- NbSnS4, sheet: DFT (PBE) work function 5.69 eV
- NbW3S8, sheet, uniaxially strained by -2.4% along a shortest lattice vector: DFT (PBE) work function 5.70 eV
- VWSe4, sheet: WC (remark: doubtful) work function 5.46 eV
- WTaTe4, sheet, -1.5% biaxial strain in its plane: RPBE work function 4.65 eV
- HfZrVSe6, sheet, biaxial strain ε_∥ = +2%: DFT (PBE) (remark: doubtful) work function 5.58 eV
- Nb2S3Se, sheet: r2SCAN+rVV10 work function 6.06 eV
- HfSnSe4, sheet: DFT (PBE) work function 5.78 eV
- ReMoS4, sheet, +1.6% in-plane uniaxial strain perpendicular to the shortest lattice vector: PBE+rVV10L work function 4.54 eV
- zirconium ditelluride, sheet, in the TiTe2 lattice: WC work function 4.57 eV
- CuSn3O4, sheet, +6% in-plane uniaxial strain perpendicular to the shortest lattice vector: PBEsol+D3 (remark: doubtful) work function 4.66 eV
- TiMoTe4, sheet, uniaxially strained by +2% along a shortest lattice vector: DFT (PBEsol) (remark: doubtful) work function 5.02 eV
- TiSeTe, sheet: HSE06 hybrid DFT (remark: doubtful: this k-mesh is coarse for a metal) work function 4.69 eV
- SnZrS2Te2, sheet, biaxial strain ε_∥ = +1.5%: r2SCAN meta-GGA (remark: doubtful) work function 5.31 eV
- Nb4Te3SSe4, sheet: HSE06 hybrid DFT work function 5.06 eV
- NbWS2Se2, sheet: DFT-LDA work function 5.90 eV
- SnMoS4, sheet: r2SCAN meta-GGA work function 6.07 eV
- CdO, sheet: DFT (PBEsol) (remark: doubtful) work function 4.56 eV
- carbon, sheet, biaxial strain ε_∥ = +0.8%: AM05 (remark: doubtful) work function 4.51 eV
- ReMoO6, sheet: DFT (PBEsol) (remark: doubtful) work function 6.08 eV
- Hf4S5Te2Se, sheet: DFT (PBE) (remark: doubtful) work function 4.93 eV
- indium(III) telluride, sheet: DFT (PBEsol) work function 5.36 eV
- HfSnSe2Te2, sheet, +1% biaxial strain in its plane: DFT (PBE) (remark: doubtful) work function 5.34 eV
- HfSnS2Se2, sheet, ε_yy = +2%, other strain components zero, y in-plane and ⊥ shortest lattice vector: DFT (PBE) (remark: doubtful) work function 6.18 eV
- niobium disulfide, sheet: DFT (PBE) work function 6.06 eV
- MoTiSe3Te, sheet: DFT (PBE) (remark: doubtful) work function 4.51 eV
- Mo2ReS5Se, sheet, uniaxially strained by -1% along a shortest lattice vector: DFT (PBE) (remark: doubtful) work function 4.50 eV
- TaNbMo2Se8, sheet, ε_yy = +1.5%, other strain components zero, y in-plane and ⊥ shortest lattice vector: r2SCAN meta-GGA work function 5.64 eV
- SnTiSe4, sheet: HSE03 (remark: doubtful: this k-mesh is coarse for a metal) work function 5.72 eV
- Ni2SeTe, sheet, uniaxially strained by +1.2% along a shortest lattice vector: DFT (PBEsol) (remark: doubtful) work function 4.91 eV
- InSbTe3, sheet: r2SCAN meta-GGA work function 5.28 eV
- HfMoTe4, sheet: DFT-LDA work function 5.22 eV
- GeSb2Se4, sheet, biaxial strain ε_∥ = +2.4%: DFT-LDA (remark: doubtful) work function 5.99 eV